Al₂Ga (I4/mmm, #139) (-1.6% uniaxial strain along [100]) was studied in AM05 (remark: doubtful: the k-mesh, or the interpolation on it, may be too coarse), where its density of states within about 0.2 eV of the Fermi level equals 0.347 states/eV per atom and its mean Fermi velocity equals 13.11 10⁵ m/s.